Simulation summary

1. baddeleyite-type hafnium oxide, Sr-Y pair (Sr_Hf–Y_Hf): PBE0 (remark: the host may rearrange around Sr_Hf–Y_Hf(-1); the host may rearrange around Sr_Hf(0)) E_bind for Sr_Hf (q = 0) + Y_Hf (q = -1) ⇌ (Sr_Hf–Y_Hf) (q = -1) (> 0 is attractive) 0.45 eV